r2SCAN+rVV10 run on hexagonal Ti3Se4(10-10) on tantalum nitride (10-10) [P-6m2] finished: work of separation = 1.58 J/m², shortest distance across = 1.92 Å, contact potential = -1.81 eV
r2SCAN+rVV10 with HSE06 band edges run on monolayer HfSeS stacked on monolayer palladium disulfide finished: electron barrier from the lower sheet into the upper = -0.711 eV